Calculated properties

Formula, Symmetry, Case, Functional, Remark, Result
GeSn2, I-4m2, -, r2SCAN+rVV10, doubtful, electronic density of states near the Fermi level (within about 0.2 eV) 0.034 states/eV per atom
Ca2CoVO6, P4/mmm, -, GGA-PBEsol, -, electronic density of states near the Fermi level (within about 0.2 eV) 0.430 states/eV per atom; spin polarization near the Fermi level -64.19 %
NiAuSi4, P4/mmm, -, r²SCAN, -, electronic density of states near the Fermi level (within about 0.2 eV) 0.353 states/eV per atom
TaMoCo4, F-43m, -, LDA, -, electronic density of states near the Fermi level (within about 0.2 eV) 1.729 states/eV per atom
ordered PtSe1.5Te0.5, P3m1, -, vdW-DF-C09, -, electronic density of states near the Fermi level (within about 0.2 eV) 0.564 states/eV per atom
CaMgMn2Bi4, Pmm2, under 4 GPa, LDA, doubtful: the cell isn't fully relaxed, electronic density of states near the Fermi level (within about 0.2 eV) 0.451 states/eV per atom; maximum atom-resolved spin moment 3.862 Bohr magnetons
LaNiSi, I41md, -2% biaxial strain in the (001) plane, GGA-PBEsol, -, electronic density of states near the Fermi level (within about 0.2 eV) 0.733 states/eV per atom
VMoN2, P-6m2, uniaxial strain ∥ [11-20]: +1.5%, GGA-PBEsol, -, electronic density of states near the Fermi level (within about 0.2 eV) 0.496 states/eV per atom; mean carrier speed at the Fermi energy 4.046 10⁵ m/s
YBaCuFeO5, P4mm, -, LDA, -, electronic density of states near the Fermi level (within about 0.2 eV) 0.216 states/eV per atom; spin polarization near the Fermi level -7.26 %; maximum atom-resolved spin moment 3.563 Bohr magnetons
ZrTiSi2, Pmm2, at 10 GPa, LDA, -, electronic density of states near the Fermi level (within about 0.2 eV) 0.480 states/eV per atom
BaCrSb2, I4/mmm, at 6 GPa, GGA-PBEsol, -, electronic density of states near the Fermi level (within about 0.2 eV) 0.693 states/eV per atom; maximum atom-resolved spin moment 2.955 Bohr magnetons
ordered RuNiSi0.5Ge0.5, P3m1, under 2.5 GPa, WC, -, electronic density of states near the Fermi level (within about 0.2 eV) 0.653 states/eV per atom
Cu3Al5, Pm, -3.6% biaxial strain in the (001) plane, revPBE+D3(BJ), -, electronic density of states near the Fermi level (within about 0.2 eV) 0.272 states/eV per atom
AlTaS4, Cmmm, -, revPBE, -, electronic density of states near the Fermi level (within about 0.2 eV) 0.156 states/eV per atom
TiW2TaSi4, Pmm2, -, MS2, -, electronic density of states near the Fermi level (within about 0.2 eV) 0.433 states/eV per atom
Ta2V2TiC5, I4/mmm, -, GGA-PBEsol, -, electronic density of states near the Fermi level (within about 0.2 eV) 0.477 states/eV per atom